Computed values

CdGa4Sb4S (R3m) by r²SCAN+rVV10 -> largest eigenvalue of κ$_{lat}$ (r2SCAN, phonon BTE, T = 300 K) 14.31 W/mK
Cu2MoO5 (C2/m) by a learned potential, harmonic, on a structure that the potential relaxed and DFT didn't -> lowest zone-center optical phonon frequency (MLIP, imaginary shown as negative) 66 1/cm, highest zone-centre mode wavenumber from an ML force field neglecting LO/TO splitting 960 1/cm, lowest vibrational wavenumber among modes that double the unit cell (machine-learned force field, negative when imaginary) 20 1/cm, MLIP minimum phonon frequency ω$_{min}$ (negative if imaginary, otherwise 0) 0 1/cm, highest phonon frequency from a machine-learned interatomic potential 996 1/cm, average phonon frequency from a machine-learning interatomic potential 362 1/cm
rhombohedral Mn$_2$FeTaO$_6$ (No. 146) by r²SCAN+U -> magnetic moment 0.5 μB per atom
KMn6O12 (I4/m) by DFT (r2SCAN) -> shear modulus 49 GPa, tensile modulus 131 GPa
rhombohedral Ti$_2$TaMo$_2$ (No. 166) by DFT (r2SCAN) -> volume 16 Å³/atom
monoclinic BiInSe$_3$ (No. 11) by r²SCAN+rVV10 -> ρ 6.68 g/cm^3, energy relative to competing phases 3 meV/atom, cohesive energy E$_c$ 3.21 eV atom⁻¹
orthorhombic ordered Mg$_{0.5}$Zn$_{0.5}$Se (No. 31) by strained cells' stresses (r²SCAN) -> longitudinal modulus used as AMSET input 86 GPa
rhombohedral Sr$_4$IrO$_6$ (No. 167), (13$\bar{4}$1) slab by DFT (r2SCAN) (remark: may be polar) -> surface energy per unit area 1.1 J/m²
Hf2Sb3Te (Cm) by DFT (r2SCAN) -> shear modulus 49 GPa, tensile modulus 122 GPa
monoclinic FeO (No. 15) by Boltzmann equation in the hybrid HSE06 -> off-diagonal share of the lattice thermal conductivity at 300 K in an HSE06 BTE calculation 4.42 %, mean ratio of phonon linewidth to phonon frequency at 300 K from the Boltzmann equation with HSE06 force constants 4.10 %
Cu2ZnSiSe2S2 (C2) by DFT (r2SCAN) -> smallest principal effective mass of holes 0.88 m_e, maximum eigenvalue of the hole effective-mass tensor 0.99 m_e, hole DOS mass 1.69 m_e, splitting between the top two valence bands at the VBM 0.00 eV, closest approach in energy of the top valence band to the next lower band around the VBM 0.00 eV, splitting between the spin-up and spin-down valence band maxima 0.00 eV
Sc2TiN3 (Immm) by DFT (r2SCAN) -> volume 11 Å³/atom
orthorhombic Nb$_4$V$_2$Si$_5$ (No. 72) by DFT (r2SCAN) -> ρ$_{el}$-ph (T = 300 K, lowest-resistivity direction) 58.39 μΩ-cm
orthorhombic Sr$_2$Pt$_8$P (No. 38) by DFT (r2SCAN) -> shear modulus 62 GPa, tensile modulus 163 GPa
Cr3Si (Pm-3n) by DFT (r2SCAN) -> shear modulus 160 GPa, tensile modulus 353 GPa [experiment: shear modulus = 137 GPa, Young's modulus = 350 GPa]
InGe2SbTe5 (P3m1) by r²SCAN+rVV10 -> shear modulus 13 GPa, tensile modulus 36 GPa